DFT results

[DD-PBE0 on HSE06 geometries] monoclinic zirconium oxide (P2₁/c, no. 14), Oᵢ defect, charge -1, spin 1/2, about C1 symmetry, nucleus: Zr with 7 O at 2.06 to 2.29 Å, 3.19 Å from the atom with the most spin (remark: this charge is never the stable one; the isotropic part lacks core polarization): axial hyperfine parameter b of ⁹¹Zr (defined by A∥ = a + 2b) = 0.22 MHz